First-principles data

Si2H6 adsorbed on Si-terminated CoSi2(111) precovered with 1.3 iPr-amd per nm², 1.49 nm² cell, iPr-amd: N,N'-diisopropylacetamidinate; rev-vdW-DF2; sum of net atomic Bader charges over the adsorbate 0.00 e; ΔΦ_ads 0.09 eV; ω_max of the adsorbate (harmonic) 2162 1/cm
O2 adsorbed on chlorinated α-Al2O3(0001), with 5.1 terminal Cl and 5.1 bridging OH per nm², coverage 0.73 per nm², intact; r2SCAN+rVV10; adsorbate charge state from Bader charge analysis (net charge, electron gain negative) -0.01 e; VL shift upon adsorption 0.00 eV; adsorbate magnetic moment, Hirshfeld spin analysis, magnitude 2.00 μ_B